Simulation summary

We ran r²SCAN on r²SCAN+rVV10 geometries on an N atom (bonded to 2 C and W, and to Al of the surface) of intact adsorbed W(NtBu)2(NMe2)2 on amorphous Al2O3 with 7.2 OH groups/nm² (at a coverage of 0.45/nm²) (remark: one small patch, and a learned potential made the glass; the surface is metastable, as it has a lower form; at best metastable, as a reacted form is lower) and found that its Bader charge of N (ground state) is -1.36 e, its Bader charge of N (with the core hole, counting its charge) is -1.25 e and its adsorbate's gain of Bader electrons with the core hole (which overstates the charge transfer) is 0.13.
We ran r²SCAN on r²SCAN+rVV10 geometries on a surface N atom (bonded to 3 Si, and to Mg of the adsorbate; 1.6 Å below the adsorbate-free surface's top heavy atom) beside adsorbed MgCp2 (with a ligand detached from its metal) on bare (0001) β-Si3N4 (at a coverage of 0.67/nm²) (remark: the surface is metastable, as it has a lower form; partly dissociated, with a bond stretched by over 18%; at best metastable, as a reacted form is lower) and found that its Bader charge of N (ground state) is -2.32 e and its Bader charge of N (with the core hole, counting its charge) is -1.75 e.
We ran r²SCAN on the vacancy-Y pair (VN–YAl) in w-AlN (in the q = +3 charge state) and found that its Bader charge of N (mean over 2 atoms 3.5 Å from the defect's centre) is -2.39 e and its Bader charge of N (one atom 5.0 Å from the defect's centre) is -2.44 e.
When the N interstitial (N_i) in cubic Ni1 Si2 (space group Fm-3m) (lowest-energy site, N coordinated by 2 Si and 1 Ni) is calculated with r²SCAN, the Bader charge of N is -2.00 e and the Bader volume of N is 12.3 Å³.